Calculated properties

Task: estimate the DFT (r2SCAN) result for an O atom (bonded to 3 Ga at 1.84 to 2.05 Å) in amorphous oxide of Ga and Zn in the atomic ratio 5:1 (defect-free, quenched sample 8) (remark: such values missed their lab check; a learned potential made the glass).
Answer: ¹⁷O NMR quadrupolar coupling parameter C_Q 5.15 MHz and electric-field-gradient (EFG) asymmetry η 0.68

Task: estimate the DFT (r2SCAN) result for an O atom (bonded to 1 In, 1 Ga and 2 Zn at 1.89 to 2.13 Å) in In-Ga-Zn oxide (amorphous, 3:2:1 metal atomic ratio) (defect-free, quenched sample 8) (remark: such values missed their lab check; a learned potential made the glass).
Answer: ¹⁷O NMR quadrupolar coupling parameter C_Q 2.57 MHz and electric-field-gradient (EFG) asymmetry η 0.66

Q: What does DFT (r2SCAN) give for an O atom (bonded to 1 In and 2 Ga; 2.72 Å from the defect) at interstitial H (charge +1; as a hydroxyl; nearest metals Ga at 2.4 Å, Ga at 2.4 Å, Ga at 2.4 Å, In at 2.8 Å and In at 2.9 Å) in amorphous In-Ga oxide (In:Ga = 2:1) (remark: such values missed their lab check; a learned potential made the glass)?
A: The ¹⁷O NMR quadrupolar coupling parameter C_Q is 5.47 MHz and the electric-field-gradient (EFG) asymmetry η is 0.58.

Task: estimate the DFT (r2SCAN) result for an O atom (bonded to 3 Ga at 1.83 to 1.88 Å) in amorphous oxide of In and Ga in the atomic ratio 1:5 (defect-free, quenched sample 3) (remark: such values missed their lab check; a learned potential made the glass).
Answer: ¹⁷O NMR quadrupolar coupling parameter C_Q 5.86 MHz and electric-field-gradient (EFG) asymmetry η 0.12

Task: estimate the HSE06 on r2SCAN geometries result for an O atom (bonded to 2 In, 1 Ga and 1 Zn; to 2 In and 1 Ga without the defect; 2.66 Å from the defect) at interstitial H (charge -1; as H on metal; nearest metals In at 1.8 Å, In at 3.0 Å, Ga at 3.1 Å, Ga at 3.2 Å and Ga at 3.2 Å) in amorphous In-Ga-Zn oxide (In:Ga:Zn = 1:4:1) (remark: such values missed their lab check; a learned potential made the glass; usually not the lowest form at this charge; includes a lasting rearrangement of the glass).
Answer: ¹⁷O NMR quadrupolar coupling parameter C_Q -2.51 MHz

Q: What does DFT (r2SCAN) give for an O atom (bonded to 4 In; 2.82 Å from the defect) at interstitial H (charge -1; as a hydroxyl; nearest metals Zn at 2.5 Å, In at 2.5 Å, In at 2.7 Å, In at 2.8 Å and In at 3.0 Å) in In-Ga-Zn oxide (amorphous, 4:1:1 metal atomic ratio) (remark: such values missed their lab check; a learned potential made the glass; metals trap two of the electrons, and in HSE06 such forms are almost never as stable as charge +1; includes a lasting rearrangement of the glass)?
A: The ¹⁷O NMR quadrupolar coupling parameter C_Q is 4.40 MHz and the electric-field-gradient (EFG) asymmetry η is 0.83.

Task: estimate the DFT (r2SCAN) result for an O atom (bonded to 1 In and 3 Ga; 3.86 Å from the defect) at interstitial H (charge +1; as a hydroxyl; nearest metals Ga at 2.2 Å, Ga at 2.4 Å, Ga at 2.7 Å, Ga at 2.7 Å and Ga at 2.8 Å) in amorphous oxide of In and Ga in the atomic ratio 1:2 (remark: such values missed their lab check; a learned potential made the glass; includes a lasting rearrangement of the glass).
Answer: ¹⁷O NMR quadrupolar coupling parameter C_Q -2.41 MHz and electric-field-gradient (EFG) asymmetry η 0.28

Task: estimate the HSE06 on r2SCAN geometries result for an O atom (bonded to 1 In and 3 Zn at 1.93 to 2.24 Å) in amorphous oxide of In and Zn in the atomic ratio 2:1 (defect-free, quenched sample 6) (remark: such values missed their lab check; a learned potential made the glass).
Answer: ¹⁷O NMR quadrupolar coupling parameter C_Q 1.23 MHz